Simulation summary

Lu2O2Se in P63/mmc, (11-20) surface, 7.4 Å film | SCAN+rVV10 (remark: doubtful: it includes the strain energy of another functional's geometry) | surface energy 1.30 J/m2
In2SbSe(110) slab in P4/mmm, 14.8 Å film | BEEF-vdW (remark: doubtful: it includes the strain energy of another functional's geometry) | surface energy 0.23 J/m2
Pb4CdS5 in I4/m, (001) surface, 11.7 Å film | LDA (remark: doubtful: it includes the strain energy of another functional's geometry) | surface energy 0.26 J/m2
barium iridium oxide Ba2Ir3O8 in C2/m, (110) surface plane, 5.6 Å film | r2SCAN+D3(BJ)-ATM (remark: doubtful: it includes the strain energy of another functional's geometry) | surface energy 0.85 J/m2
Co-Pt compound CoPt3 in R-3m, (11-20) surface plane, 4.1 Å film | HSE12s (remark: doubtful: it includes the strain energy of another functional's geometry) | surface energy 1.94 J/m2
MoMnGaC in P-3m1, (11-20) surface, 5.9 Å film | r2SCAN | surface energy 2.13 J/m2
TaNi2Al in Fm-3m, (110) surface, 8.4 Å film | HSEsol+SOC (remark: doubtful: it includes the strain energy of another functional's geometry) | surface energy 2.40 J/m2
V4Mo5 in I4/mmm, (110) surface, 12.9 Å film | SCAN+rVV10 (remark: doubtful: it includes the strain energy of another functional's geometry) | surface energy 3.12 J/m2